First-principles data

1. Al(C2H5)3* + TiBr4* -> Al(C2H5)3Br* + TiBr3* on Al-terminated Al3Ti (110): harmonic transition-state theory on rev-vdW-DF2 (remark: this method missed its lab check on barriers; the program warned about an electronic state; the saddle is only one stage's, and another may be higher; DFT didn't follow the whole path; a reactant or product has no intact minimum) log10 of the site-normalized backward rate constant in s⁻¹ at unit coverages, 300 °C 10.5
2. aqueous [Ag(CN)(H2O)2], distorted T-shaped, singlet, ligand bound by 1 C; ligand, in any protonation state: cyanide: ωB97M-V/SMD//B3LYP-D4 with no outer waters Ag–C(ligand) WBI 0.53, minimum Ag–water Wiberg bond order 0.04, largest Ag–O(water) Wiberg bond index 0.13
3. gas-phase negative ion formation via e⁻ + SnF2Br2 → SnFBr2 + F⁻: r2SCAN-D4//ωB97X-D3(BJ) (remark: not checked against measurements) thermodynamic threshold (T = 0 K) 1.20 eV
4. m-ZrO2(-111) hydroxylated with 4.5 bridging OH nm⁻², reaction BuPO3H2 → O2P(OH)Bu* + H* (by O-H scission; BuPO3H2 = butylphosphonic acid), 1.33 nm² cell: ωB97M-V//r2SCAN+rVV10 (remark: r2SCAN+rVV10 missed its lab check on barriers; a lower path may exist) transition-state level, with the zero of energy at the separated reactants -2.43 eV
5. Si(110), with one H on each top Si atom, reaction Si-H* + SiHCl3 → Si-SiCl3* + H2, 1.25 nm² cell: rev-vdW-DF2//r2SCAN+rVV10 (remark: not checked against measurements) ΔE_rxn (separated reactants → adsorbed products) -0.15 eV, overall energy change of reaction from isolated reactants to isolated products -0.10 eV, ΔE_des (gaseous product) 0.06 eV
6. amorphous InGaZnO4 (cooled at 3 K/ps), O atom (bonded to 2 In and 1 Ga; 2.42 Å from the defect) at interstitial H (charge +1; as a hydroxyl; nearest metals In at 2.5 Å, In at 2.7 Å, In at 2.7 Å, Zn at 2.7 Å and Ga at 2.7 Å): DFT-r2SCAN (remark: such values missed their lab check; a learned potential made the glass) NQCC C_Q for ¹⁷O 5.06 MHz, electric field gradient asymmetry parameter 0.50
7. methylated a-SiO2 representing SiOCH, with surface densities of 2.8 nm⁻² for Si-CH3 and 1.4 nm⁻² for OH, reaction Mo(cht)(CO)3 → Mo(cht)(CO)2* + CO (Mo(cht)(CO)3 = tricarbonyl(cycloheptatriene)molybdenum), 1.45 nm² cell: rev-vdW-DF2//r2SCAN+rVV10 (remark: r2SCAN+rVV10 missed its lab check on barriers; one patch of a glass that a learned potential made; the slab may have a lower form) E_a from the adsorbed state 1.76 eV, transition-state level, with the zero of energy at the separated reactants 1.03 eV
8. CH3NC(CH3)NC* → CH2NC(CH3)NC* + H* on Ru(10-15): harmonic transition-state theory on r2SCAN+rVV10//rev-vdW-DF2 (remark: the same calculation in rev-vdW-DF2 missed its lab check on barriers) log10(k_f/s⁻¹) at 200 °C 10.0, log10(k_f/s⁻¹) at 300 °C 10.4, log10(k_f/s⁻¹) at 400 °C 10.7, log10 of the site-normalized backward rate constant in s⁻¹ at unit coverages, 300 °C 5.2
9. 2H-MoS2 (space group P63/mmc) doped with 2.3×10²¹ cm⁻³ vanadium occupying 12.5% of the molybdenum sites, bulk layered crystal, periodic array of neutral dopants, at the undoped r2SCAN+rVV10 lattice, no spin-orbit coupling: r2SCAN on r2SCAN+rVV10 geometries (remark: the same calculation in HSE06 missed its lab check) optical m* (undoped host, RBA, same hole density p) 0.963 m_e, unscreened plasma energy of the undoped host in the rigid-band approximation at the same hole concentration 1.82 eV
10. amorphous In-Ga-Zn oxide (In:Ga:Zn = 2:1:3), O atom (bonded to 1 In, 1 Ga and 1 Zn; 3.78 Å from the defect) at an O vacancy holding one H (charge -1; as H on metal; the missing O was bonded to 2 In, 1 Ga and 1 Zn; nearest metals In at 2.1 Å, Zn at 2.1 Å, Ga at 2.1 Å, In at 2.2 Å and Zn at 3.3 Å): DFT-r2SCAN (remark: such values missed their lab check; a learned potential made the glass; metals trap two of the electrons, and in HSE06 such forms are almost never as stable as charge +1; includes a lasting rearrangement of the glass) NQCC C_Q for ¹⁷O 5.11 MHz, electric field gradient asymmetry parameter 0.70
11. Ge in place of one Ru atom 2.2 Å below the Ru/Si-terminated CsCl-type RuSi(110) surface: rev-vdW-DF2 (remark: metastable, as a structure with a displaced host atom lies lower) height of the germanium atom over the uppermost atoms of the pristine surface -1.96 Å, off-center displacement of Ge 0.25 Å, shortest Ge–Ru distance 2.55 Å, shortest Ge–Si distance 2.63 Å, partial charge on Ge from Bader analysis 0.13 e, maximal displacement magnitude among host atoms 0.48 Å
12. 3-atom Bi cluster on bare NiSi(010), in the setting Pnma, whose b is the shortest axis, lowest form found, including any reaction with the surface: r2SCAN+rVV10 (remark: may include a change of the surface itself; it reacts with the surface, and a lower structure may well be missing; the thin slab distorts; the surface is metastable, as it has a lower form) shortest Bi-Bi distance in the cluster 3.04 Å, nearest-neighbor distance to a surface Ni atom 2.64 Å, sum of the Bader charges of the cluster atoms 0.46 e, Hirshfeld-partitioned net spin moment on the supported cluster 0.0 μ_B, adhesion energy relative to the free cluster frozen in its supported geometry (positive = bound) 7.97 eV
13. TiO2 (rutile), (111) film strained 25% of the way to the lattice of IrO2, space group C2/m, the ideal rutile cell's axes a ≤ b: DFT-PBEsol (remark: the same calculation in r2SCAN+rVV10 missed its lab check; its symmetry isn't settled; r2SCAN+rVV10 missed a lab check of how strain shifts anatase's soft mode; undoped rutile TiO2 comes out much too soft) soft-mode frequency along the a axis 86 1/cm, b-axis soft-mode frequency 86 1/cm, wavenumber of the soft transverse optical phonon polarised along c 65 1/cm, proportion of the ionic dielectric response along a arising from the soft phonon 0.19, soft-mode fraction of the ionic dielectric constant along b 0.19, c-axis soft-mode contribution normalized to the c-axis ionic dielectric constant 0.56
14. gas-phase dissociative ionization e⁻ + Al(nPr)Cl2 → AlCl2 + nPr⁺ (rearranged) + 2 e⁻: CCSD(T)//ωB97X-D3(BJ) (remark: not checked against measurements) thermodynamic threshold (T = 0 K) 10.68 eV
15. product complex of the gas-phase reaction HfCpCl3 + Si(OSiH3)3 → HfCpCl2 + SiCl(OSiH3)3, doublet; second reactant: a molecular model of an E′ centre, which is a threefold Si with an unpaired electron; surface modeled: silica: PW6B95-D3(BJ)//ωB97X-D3(BJ) (remark: not checked against measurements; strong spin-orbit coupling is left out) enthalpy at 298 K with respect to the infinitely separated reactants -61.5 kJ mol⁻¹
16. reaction Cu(acac)2* → Cu(acac)* + acac* on Al-terminated θ-CuAl2(001) precovered with 1.1 acac per nm², 1.83 nm² cell, acac: acetylacetonate: harmonic transition-state theory on RPBE//rev-vdW-DF2 (remark: the barrier may be far too high, as the path may not begin at the reactant's lowest pose; the surface itself rearranges; may be too fast, as any rise to the separated fragments isn't counted) log10(reaction probability per collision from the gas) at 300 °C, site blocking by the layer ignored 0.0
17. unsupported 8-cation-layer (011) slab cleaved from ferroelectric o-HfO2 (Pca21), polar axis c, with 1 × (O²⁻ added on the positive face and O²⁻ taken off on the negative face) per 37 Å² cell: r2SCAN+rVV10 (remark: not checked against measurements; it may have no barrier to the lower form; only metastable) cation interlayer relaxation Δd_7,8 vs. bulk (counted from the P+ surface) -4.8 %
18. amorphous In-Zn oxide (In:Zn = 1:2), In atom (with a share of the trapped electrons; neighbours O at 2.09, 2.30 and 2.31 Å; nearest metal Zn at 2.66 Å; 1.48 Å from the defect) at an O vacancy (charge 0; the missing O was bonded to 2 In and 2 Zn; nearest metals In at 1.5 Å, Zn at 1.9 Å, In at 2.6 Å, Zn at 3.0 Å and Zn at 3.0 Å): HSE06 on r2SCAN geometries (remark: such values missed their lab check, which had only other elements; a learned potential made the glass) ¹¹⁵In NQCC (C_Q) -485 MHz, electric field gradient asymmetry parameter 0.78
19. orthorhombic LuB2C [Pbam], r2SCAN structure, axes c < a < b: PBEsol + Boltzmann transport with a constant mean free path (remark: the same calculation in r2SCAN missed its lab check; so anisotropic that a polycrystal's value can lie far from the mean) weak-field ordinary Hall coefficient at 295 K with the magnetic field along the a axis 2.58 ×10⁻¹⁰ m³/C, low-field Hall coefficient R_0 for H ∥ b at T = 295 K 0.146 ×10⁻¹⁰ m³/C, low-field ordinary R_H (295 K, H ∥ c) 2.76 ×10⁻¹⁰ m³/C, ordinary Hall coefficient R_0 in the weak-field limit at 295 K, averaged over directions (negative for electron-like carriers) 1.83 ×10⁻¹⁰ m³/C
20. orthorhombic Li2Ga [Cmcm], r2SCAN structure, axes c < a < b: r2SCAN with spin–orbit coupling + Boltzmann transport with a constant mean free path (remark: not checked against measurements) transverse ordinary magnetoresistance Δρ/ρ_0 (three-axis mean, B × mean free path = 100 T·nm) 1.3 %, transverse ordinary magnetoresistance Δρ/ρ_0 (three-axis mean, B × mean free path = 1000 T·nm) 25 %, orbital Δρ_∥/ρ_0 averaged over three axes at Bℓ = 100 T·nm 0.18 %, orbital Δρ_∥/ρ_0 averaged over three axes at Bℓ = 1000 T·nm 6.4 %
21. a single Nb adatom on two layers of pseudomorphic Nb on Mo(110): transition-state theory on RPBE with r2SCAN+rVV10's prefactor (remark: not checked against measurements; functionals disagree on its spin; the added element's arrangement is assumed) rate constant k_hop(25 °C) per path, easiest direction 1.1e+09 s⁻¹, rate constant k_hop(100 °C) per path, easiest direction 4.9e+09 s⁻¹, rate constant k_hop(250 °C) per path, easiest direction 2.7e+10 s⁻¹, rate constant k_hop(400 °C) per path, easiest direction 6.9e+10 s⁻¹
22. amorphous SiOₓ with x = 1.75 (modelled as Si40O70), reaction Si-O + HF → Si-F + H-O of one molecule with one Si-O bond, at one 1.63 Å bond picked for a low transition state, with the attacked Si bonded to 4 O, and the leaving O to 2 Si at an angle of 119° to the bond: PBE0-D3(BJ) on r2SCAN+rVV10 geometries (remark: the glass is a bond-switching model) theoretical gamma-point energy gap of the simulation cell before exposure to the molecule 6.75 eV, theoretical E_g(Γ) of the cell in the reactant complex 6.82 eV
23. the gas-phase dissociative electron attachment e⁻ + In(vinyl)3 → In(vinyl)2⁻ + C2H3: B2GP-PLYP-D3(BJ)//ωB97X-D3(BJ) (remark: not checked against measurements) thermodynamic threshold (T = 0 K) 1.53 eV
24. dissociation of gaseous Co(CO)2(NO)(PH3) into Co(CO)2(PH3) and NO: B2GP-PLYP-D3(BJ)//ωB97X-D3(BJ) (remark: not checked against measurements; spin-contaminated) BDE at 0 K 1.95 eV